Simulation summary

When Ga4Se3S in P3m1 (P3m1 order with 17% unlike pairs) is calculated with PET-MAD-S 1.6+D3(BJ) (machine-learned potential), the volume is 23.6 Å³/atom.
We ran r2SCAN on ZrHf3C3As in Pmmm, orthorhombic and found that its electronic density of states near the Fermi level (within about 0.2 eV) is 0.206 states/eV per atom.
We ran SevenNet-l3i5 (machine-learned potential) on ReTiSi in P-62m, hexagonal (+1% strain applied along the [0001] axis) (remark: without LO-TO splitting) and found that its highest Γ-point phonon frequency is 367 cm-1.
We ran PBEsol on NbWCN in P-6m2, hexagonal (constrained to the HfNbCN lattice) and found that its mean distance to the closest neighbouring atom is 2.145 Å and its mean W-site bond distance (CN = 5) is 2.172 Å.
When Sn2Ba3 in P4_32_12, tetragonal (+0.5% strain applied along the [001] axis) is calculated with PET-MAD-S 1.6 (machine-learned potential), the E_strain is 0.146 meV/atom and the uniaxial stress (tension positive) is 0.236 GPa.
When MoNbS4 in P-3m1, trigonal is calculated with PBEsol (remark: doubtful), the electronic density of states near the Fermi level (within about 0.4 eV) is 0.351 states/eV per atom.
When SnNiCu2 in Pm, monoclinic (applied [001]–[010] shear of +4.5%) is calculated with LDA, the electronic density of states near the Fermi level (within about 0.2 eV) is 0.429 states/eV per atom, the E_strain is 4.365 meV/atom and the shear stress is 2.429 GPa.
When TiZrHf2O8 in Pm, monoclinic ((010) plane strained biaxially by +4.5%) is calculated with PBEsol, the longest center-to-vertex distance in the Ti coordination polyhedron is 2.320 Å and the relative change in the (010) interplanar spacing is -2.793 %.
When ordered WS0.75Se1.25 in P3m1, trigonal ((0001) plane strained biaxially by +2%) is calculated with GFN1-xTB (tight binding), the harmonic average of the effective mass of holes over crystal directions is 0.679 m_e, the E_strain is 9.355 meV/atom and the average in-plane stress (σ_xx + σ_yy)/2 (tensile > 0) is 4.015 GPa.
When AlB3N2P2 in R3m (at 3 GPa) is calculated with GFN1-xTB (tight binding), the volume is 10.3 Å³/atom.
We ran PBE on NbAlO4 in Cmmm, orthorhombic ((010) plane strained biaxially by +0.8%) and found that its E_strain is 2.073 meV/atom and its average in-plane stress (σ_xx + σ_yy)/2 (tensile > 0) is 4.210 GPa.
When MoZrK2O6 in P4/mmm, tetragonal (under 8 GPa pressure) is calculated with r2SCAN, the volume is 12.7 Å³/atom.